* SbNiO3 in R3: r²SCAN net spin moment 0.0 μB/atom
* Ge4SSeTe2 in C2/m: PET-OMat-S (machine-learned potential) (remark: without LO-TO splitting) highest Γ-point phonon frequency 162 cm^-1
* MoSi3C4 in P3m1: DFT-LDA electronic DOS in a window of about ±0.2 eV centered on the Fermi energy 0.234 states/eV per atom
* Ti3WSi4 in Pmm2: optB88-vdW (remark: doubtful: it includes the strain energy of another functional's geometry) formation energy -0.3 eV/atom